First-principles data

At the PBEsol + Landauer transport level, the O-decorated Σ3(110) twist GB in bcc-Mo (interstitial, 1.19 solute atoms per nm²) (remark: the same calculation in r2SCAN missed its lab check on pure metals' clean boundaries; may not be converged) shows an impurity-induced excess boundary resistance (resistance × area) of 0.079 fΩ m², a RA product of 0.821 fΩ m², a mean electron reflectance of 49.5 % and a Landauer G/A of 0.6038 ×10¹⁵ S/m².